At the DFT (r2SCAN) level, the (210) surface of BaAu4In4 (space group P42/nmc) shows a surface energy of 0.7 J/m².

According to DFT (r2SCAN), the (103) surface of Ca2ScO3 (space group No. 71) has a work function of 3.1 eV.

According to DFT (r2SCAN), MgZrNi4 (space group F-43m) has an energy of formation of -0.4 eV per atom.

According to r2SCAN+rVV10, the (20-23) surface of thorium oxycarbonate (space group No. 190) has a surface energy of 1.3 J/m².

According to DFT (r2SCAN), W3TeS5 (space group No. 62) has a net moment of 0.0 μB per atom.

According to DFT (r2SCAN), the (211) surface of Ti4Re3Pd (space group No. 123) has a surface energy of 3.0 J/m².

According to DFT (r2SCAN), Ca3Al2Ge2 (space group Immm) has a volume of 25 Å³ per atom.

At the DFT (r2SCAN) level, the (221) surface of B2 NiGa (space group Pm-3m) (no spin) shows a work function of 4.7 eV.

At the r2SCAN+rVV10 level, MnSn3O8 (space group P21/c) shows a mass that the first step gives off as O2 of 1.8 %.

According to r2SCAN+rVV10, Sc2Ni3ZnSb3 (space group No. 156) has a volume of 18 Å³ per atom.

According to r2SCANh, VMoO5 (space group Pnma) has an energy of formation of -2.3 eV per atom.

According to DFT (r2SCAN), Ni3IrSe8 (space group R-3) has a largest atomic moment of 1.04 μB, a magnetisation of 0.00 T, a size of the spin polarisation at Fermi level of 0.00 % and a lead of parallel spins over the best other order of -100 meV per magnetic atom.

According to derived from HSE06, and from the study of self-trapping (r2SCAN+rVV10, with the carrier's self-interaction removed), with any spin-orbit correction, NaTeO3F (space group No. 14) has a calculated band gap, with any spin-orbit shift, less the depth of the self-trapped hole's level of 1.75 eV.

At the DFT (r2SCAN) level, LaMn3Ti4O12 (space group No. 204) (remark: the magnetic order is undecided) shows a net moment of 0.0 μB per atom.

According to r2SCAN+rVV10, W23Sn3Bi3 (space group No. 99) has an energy above competing phases of 77 meV/atom and a states at Fermi level of 0.44 per eV per atom.

According to DFT (PBEsol), the (21-30) surface of nickel monoboride (space group No. 194) (NSP calculation) (remark: perhaps lowered by a distortion) has a surface energy of 0.9 J/m².

At the DFT (r2SCAN) level, thallium(I) orthovanadate (space group No. 121) shows an energy of formation of -1.6 eV per atom.

According to r2SCAN, against HSE06's band edges, Cu in an interstitial position (Cu_i) in ordered Hf0.875Zr0.125O2 (space group No. 1) has a defect's donor level, below the conduction-band bottom of 1.39 eV, a defect's deepest level, from the nearer band edge of 2.01 eV and a defect's acceptor level, above the valence-band top of 4.52 eV.

At the DFT (r2SCAN) level, rock-salt YTe (space group Fm-3m) shows an energy of formation of -1.5 eV per atom.

According to DFT (r2SCAN), PtGa3 (space group No. 63) has a volume of 18 Å³ per atom.

According to DFT (r2SCAN), MnTi2O6 (space group No. 141) (remark: the magnetic order is undecided) has a largest atomic moment of 2.51 μB, a magnetisation of 0.00 T and a lead of parallel spins over the best other order of -0.1 meV per magnetic atom.

According to r2SCAN+U, Cu13O7 (space group No. 2) (remark: the magnetic order is undecided) has a largest atomic moment of 0.41 μB, a magnetisation of 0.05 T, a size of the spin polarisation at Fermi level of 100 % and a lead of parallel spins over the best other order of -1 meV per magnetic atom.

At the r2SCAN+rVV10 level, the (0001) surface of Mg4Bi3 (space group P-3m1) shows a surface energy of 0.2 J/m².

According to RPA, on RPBE's structures, the (0001) surface of CoIr (space group P-3m1) (sites: 1) has an adsorption energy of H2O in the RPA of -0.16 eV, an adsorption energy of NH3 in the RPA of -0.55 eV and an adsorption energy of H2O less that of NH3 in the RPA of 0.39 eV.

According to DFT (r2SCAN), Na12B3N7 (space group P1) has a bulk modulus of 39 GPa.

According to DFT (r2SCAN), ScTa24As16S16 (space group Pm) has a shear modulus of 70 GPa and a Young's modulus of 173 GPa.

At the r2SCAN+rVV10 level, TiTa3S6 (space group No. 182) shows a shear modulus of 78 GPa and a Young's modulus of 187 GPa.

At the DFT (r2SCAN) level, the (012) surface of CaBiZnVO6 (space group No. 4) shows a surface energy of 0.7 J/m².

According to DFT (r2SCAN), Li3Ge (space group No. 225) has a net moment of 0.0 μB per atom.

At the DFT (r2SCAN) level, LaZr2N3 (space group No. 164) shows a shear modulus of 138 GPa and a Young's modulus of 337 GPa.

According to DFT (r2SCAN), the (001) surface of DyCo2Ga (space group No. 51) has a surface energy of 1.0 J/m².

According to DFT (r2SCAN), a neutral Al vacancy (V_Al) in FeAlN2 (space group No. 156) (Al-rich growth conditions) has a defect formation energy of 8.0 eV.